compound & space group & case & functional & remark & A_iso(¹³C) [MHz] & dipolar part of the ¹³C hyperfine interaction, (A∥ − A_iso)/2 [MHz] \\
\hline
4H-SiC & - & Mg–C complex (Mg_Si–C_i), 4H polytype, charge -1, spin 1/2, on the quasi-cubic site of Si, about Cs symmetry, nucleus: C with 1 C at 1.27 Å, 2 Si at 1.79 to 1.95 Å and 1 Mg at 2.22 Å, part of the defect and with the most spin, mean of 2 alike & r2SCAN on HSE06 geometries & in a test radical the isotropic part was over 25% off the all-electron value & 96.0 & 27.8 \\
C & #227 & substitutional vanadium, charge -1, spin 1, about Td symmetry, nucleus: C with 4 C at 1.49 to 1.56 Å, 2.57 Å from the atom with the most spin, mean of 12 alike & r2SCAN on HSE06 geometries & in a test radical the isotropic part was over 25% off the all-electron value & 21.6 & 1.36 \\
α-Al2O3 & #167 & C–vacancy complex (C_Al–V_Al), charge +1, spin 3/2, about C1 symmetry, nucleus: C with 3 O at 1.28 to 1.29 Å, part of the defect, 6.88 Å from the atom with the most spin & r2SCAN on HSE06 geometries & a state with opposed spins is lower; the ground state is unsure; in a test radical the isotropic part was over 25% off the all-electron value & -0.02 & 0.24 \\